Calculations on an As dopant on a P site (site 3 of 3) in a sheet of SiP (1 of 18 replaced) with GGA-PBE (remark: doubtful) yield an electron affinity of 3.90 eV.
With GGA-PBE, we obtain for the (11-20) surface of In2AlAs3 [P3m1] (6.3 Å film) an electron affinity of 4.63 eV.
Calculations on a (100) slab of ordered Ga0.5Al0.5N (film thickness ca. 10 Å, Miller–Bravais indices {11-20} in the hexagonal parent, Sc substitution at the outermost Al positions) with GGA-PBE yield an electron affinity of 2.29 eV.
Calculations on a (100) slab of Mg3H2Cl4 (approximately 7 Å thick, indexed in the unit cell of the ordered structure) with GGA-PBEsol yield an electron affinity of 2.97 eV.